1. InAl3P4 in Cm, (010) surface, 5.9 Å film: HISS calculated E_g (direct) 2.277 eV
2. CaAuAs in P63mc, (11-20) surface, 6.6 Å film: DFT (LDA) calculated E_g (direct) 1.237 eV
3. rhombohedral Mg2STe in R3m, no. 160, (11-20) surface, 12.8 Å thick film: HISS+SOC calculated E_g (direct) 3.194 eV
4. calcium tin telluride (CaSn2Te3), (001) film, film thickness ~13 Å, {110}-oriented with respect to the parent cubic axes, Se in place of the outermost Te: HISS calculated E_g (direct) 1.252 eV
5. tetragonal Hg2Zn3S4Se in I-4m2, no. 119, (100) surface, 3.9 Å thick film: DFT-r2SCAN calculated E_g (direct) 2.036 eV
6. monoclinic W2S3Se in Cm, no. 8, sheet, 1L: HSE06@PBE calculated E_g (direct) 2.308 eV
7. RaSnF6 in R-3, (11-20) surface, 11.3 Å film: HISS+SOC calculated E_g (direct) 8.628 eV
8. monoclinic yttrium iridium oxide (YIrO4) in P2_1/c, no. 14, (001) surface, 7.2 Å thick film: DFT-HSE06 calculated E_g (direct) 0.771 eV
9. tetragonal GeSi3 in I-42d, no. 122, (110) surface, slab thickness 7.8 Å, H-passivated: DFT-r2SCAN calculated E_g (direct) 1.439 eV
10. LaYO2Te in I4mm, (100) surface, 8.0 Å film: DFT-HSE06 calculated E_g (direct) 1.815 eV
11. monoclinic sodium mercury fluoride (Na2HgF4) in C2/m, no. 12: DFT (LDA) calculated E_g (direct) 2.549 eV
12. monoclinic cesium magnesium indium arsenide (CsMgInAs2) in C2/m, no. 12: DFT-HSE06 calculated E_g (direct) 1.361 eV
13. tetragonal cesium gold carbide (CsAuC2) in P4/mmm, no. 123, (110) surface, 13.4 Å thick film: DFT-PBEsol calculated E_g (direct) 1.626 eV
14. orthorhombic strontium calcium mercury phosphide (SrCaHgP2) in Cmc2_1, no. 36, (100) surface, 8.5 Å thick film: vdW-DF-C09 calculated E_g (direct) 0.877 eV
15. orthorhombic InAl4As3Sb2 in Imm2, no. 44: MS-B86bl calculated E_g (direct) 1.202 eV
16. Mg4CdTe5 in R3m, (11-20) surface, 4.6 Å film: DFT-r2SCAN calculated E_g (direct) 3.173 eV